Q: What does r2SCAN+rVV10 give for SrMgAuSi2 (No. 119)?
A: The density of states within about 0.2 eV of the Fermi energy is 0.223 states/eV per atom.

Q: What does DFT-PBEsol give for Sc6MnZnN2 (No. 155)?
A: The density of states within about 0.2 eV of the Fermi energy is 0.891 states/eV per atom, the spin polarization near the Fermi level is -17.06 % and the largest atomic spin magnetic moment is 3.356 μ_B.

Task: estimate the HSE06+D3(BJ) result for TiSn2Te6 (R-3).
Answer: density of states within about 0.2 eV of the Fermi energy 0.506 states/eV per atom

Task: estimate the DFT (LDA) result for CaMg2Co (No. 63).
Answer: density of states within about 0.2 eV of the Fermi energy 0.681 states/eV per atom